1. wolframite NiO$_{4}$W, Sb at the W position, 25% Sb doping: N12 (remark: not the ground state) total spin magnetic moment of the cell 7.001 μ_B, maximum atom-resolved spin moment 1.488 μ_B
2. BaCr$_{2}$O$_{8}$Zn in #148, neutral Ba vacancy defect, 48-atom host supercell: r²SCAN total spin magnetic moment of the cell 2 μ_B, maximum atom-resolved spin moment 0.129 μ_B
3. Sc8S4AsSe7 in C2, close pair: SevenNet-l3i5 (machine-learned potential) pair interaction energy E$_{int}$ (negative values indicate attraction) -0.473 eV
4. ordered GaSe$_{0.75}$S$_{0.25}$ in #187, Cd at the Ga position (site 2 of 4), 12.5% Cd doping: LDA (remark: doubtful) total spin magnetic moment of the cell 0.008 μ_B, maximum atom-resolved spin moment 0.002 μ_B
5. O$_{8}$SeTi$_{3}$ in #1: HSE06 cell parameter a 5.082 Å, cell parameter along the b axis 5.329 Å, lattice parameter c 6.277 Å
6. HfN$_{2}$Sc (11$\bar{2}$0) in #166, 9.5 Å thin film: rMS-RPBEl calculated band gap E$_{g}$ 0.00 eV
7. La6PSb5 in C2/m, (010) surface, 6.8 Å film: r²SCAN E$_{vac}$ − E$_{F}$ 3.71 eV
8. AlBN$_{2}$ in #156: HSEsol calculated band gap E$_{g}$ 5.37 eV
9. AlCo$_{2}$Si$_{2}$ in #164, Cd at the Al position, 1/9 substitution: GAM N(E) within ~0.4 eV of E$_{F}$ 0.380 states/eV per atom
10. S$_{2}$Ta, As at the S position in a sheet, 1/24 substitution: r²SCAN N(E) within ~0.4 eV of E$_{F}$ 0.425 states/eV per atom
11. wurtzite SiGe in P63mc: HSE06 average volume per atom 21.3 A^3/atom
12. InZnZr$_{4}$ (110) in #12, 10.9 Å thin film: HSE06 calculated band gap E$_{g}$ 0.00 eV